- PbSiGe2 [P-4m2], +2.4% uniaxial strain along [100], other dimensions held: PET-OMat-S (machine-learned potential) energy relative to the unstrained cell 3.802 meV/atom, uniaxial stress, positive in tension 1.904 GPa
- SiGe9 [Imm2], -1% biaxial strain in the (100) plane: Tersoff (force field) energy relative to the unstrained cell 2.563 meV/atom, mean in-plane stress, positive in tension -1.872 GPa
- TaNb3As2P2 [Cm], -2.4% uniaxial strain along [010]: PET-OMat-S (machine-learned potential) energy relative to the unstrained cell 6.269 meV/atom, uniaxial stress, positive in tension -4.985 GPa
- Ba2PbSnO6 [P4/mmm], uniaxial strain ε = +0.75% along [100]: MACE-MPA-0 (machine-learned potential) energy relative to the unstrained cell 0.441 meV/atom, uniaxial stress, positive in tension 1.209 GPa
- Na2Zn2CSe [P4mm], uniaxial strain ε = +2.4% along [001]: PET-OMat-S (machine-learned potential) energy relative to the unstrained cell 1.034 meV/atom, uniaxial stress, positive in tension 0.867 GPa
- EuH2 [Pnma], +1.5% biaxial strain in the (001) plane, other dimensions held: SevenNet-l3i5+D3(BJ) (machine-learned potential) energy relative to the unstrained cell 2.122 meV/atom, mean in-plane stress, positive in tension 1.695 GPa
- Ta3TiC4 [Pmmm], uniaxial strain ε = +1.5% along [010]: LDA energy relative to the unstrained cell 5.413 meV/atom, uniaxial stress, positive in tension 10.80 GPa
- ScNbN2O [Cmmm], +2% uniaxial strain along [010], other dimensions held: PET-OMAD-S (machine-learned potential) energy relative to the unstrained cell 4.662 meV/atom, uniaxial stress, positive in tension 4.683 GPa